Calculated properties

Mg5Al6O14 (P-1) was studied in DD-RSH-CAM, where its theoretical band gap equals 8.98 eV.
Within r²SCAN, from the optical spectrum, Cu2Re3O9 (P6/mmm) is found to have a free-carrier plasma energy of 3.13 eV.
Within DFT-HSE06, TiSrLi2S4 (I-42m) is found to have a theoretical minimum direct band gap of 2.93 eV.
Within DFT-r2SCAN, Sc2HOS (P3m1) is found to have a density of 3.50 g/cm3 and an energy above the lowest-energy combination of other phases of 76 meV atom⁻¹.
MgCuNaSiS4 (Pc) was studied in DFT-r2SCAN, where its density equals 2.67 g/cm3, its energy above the lowest-energy combination of other phases equals 21 meV atom⁻¹ and its cohesive energy equals 3.95 eV atom⁻¹.
BiCuSr2 (Fm-3m) (temperature: 300, carriers: electrons, doping: 19) was studied in AMSET, without screening, in r²SCAN with spin-orbit coupling, where its AMSET-calculated electron mobility μe at 300 K equals 908 cm²/(V s) and its AMSET thermopower at n = 10¹⁹ cm⁻³ and T = 300 K equals -302 uV/K.
Within DFT-r2SCAN, Nb2TaHfC2N2 (I4/mmm) is found to have a density of 11.09 g/cm3, an energy above the lowest-energy combination of other phases of 110 meV atom⁻¹, a cohesive energy of 7.55 eV atom⁻¹ and a DOS at EF of 0.38 per eV per atom.
MgTmLiS3 (Imm2) (temperature: 300) was studied in r²SCAN+rVV10, where its κph ∥ c (300 K, BTE, r2SCAN) equals 2.13 W/(m·K).